Calculated properties

Calculations on Rb₂YF₅ (Pnma, #62) with r2SCAN meta-GGA yield a magnetization M of 0.00 Bohr magnetons per atom.